Calculated properties

compound & space group & case & method & remark & result \\
\hline
SiAsS & P-1 & - & MACE-MPA-0+D3(BJ) (machine-learned potential) & - & wavenumber of the lowest-lying optical phonon at the Brillouin zone centre (negative if imaginary) 81.43 1/cm \\
HAlSO5 & C2/c, No. 15 & substitutional gallium impurity at the aluminum site, 1 in 4 & r2SCAN meta-GGA & - & lattice parameter along the a axis 7.165 angstrom; lattice constant b 7.052 angstrom; unit-cell parameter c 7.050 angstrom; average distance from the dopant site to its 6 nearest neighbors 1.967 angstrom; relative change in volume per atom 1.051 % \\
Sr3SbBr3 & Pm-3m, No. 221 & neutral vacancy on the strontium sublattice, 28-atom cell, from the pure elements & AM05 & doubtful: it includes the strain energy of another functional's geometry & energy of formation 4.4 eV \\
Pt5AgZn4 & P4/mmm & neutral Ag-on-Pt antisite (site 2 of 3), 40-atom cell, from the pure elements & DFT (PBEsol) & - & energy of formation 0.8 eV \\